DFT results

Calculations on SnPbO3 [R3] with r²SCAN yield a highest zone-centre vibration of the computed cell of 618.1 cm⁻¹.
With GGA-PBEsol, we obtain for Tl2MnSnSe4 [I-42m] (on the lattice of Tl2MnSnTe4) a highest zone-centre vibration of the computed cell of 230.4 cm⁻¹.
With SevenNet-0 (machine-learned potential), we obtain for Zr2AlN [C2/m] a highest zone-centre vibration of the computed cell of 447.8 cm⁻¹.
Calculations on FeAs2O [Pmc21] (uniaxially strained by -3.6% along [100]) with rVV10 yield a highest zone-centre vibration of the computed cell of 523.5 cm⁻¹, a largest spin moment on one atom of 2.835 μB, an energy relative to the unstrained cell of 8.529 meV/atom and a uniaxial stress, positive in tension of -3.930 GPa.
Calculations on Sr2Mg4BiSb3 [Amm2] with Hartree-Fock yield a highest zone-centre vibration of the computed cell of 308.4 cm⁻¹.
With GGA-PBEsol, we obtain for Pb2AlTaO6 [Fm-3m] a highest zone-centre vibration of the computed cell of 826.1 cm⁻¹, a Poisson's ratio (Hill average) of 0.279, a longitudinal speed of sound in a polycrystal of 5.665 km/s, a transverse speed of sound in a polycrystal of 3.138 km/s and an elastic Debye temperature of 454.5 K.
Calculations on Ir3Co2 [I4/mmm] with r²SCAN (remark: doubtful) yield a highest zone-centre vibration of the computed cell of 255.1 cm⁻¹.
Calculations on ordered CdSe0.5S0.5 [P3m1] with GGA-PBEsol yield a highest zone-centre vibration of the computed cell of 273.4 cm⁻¹.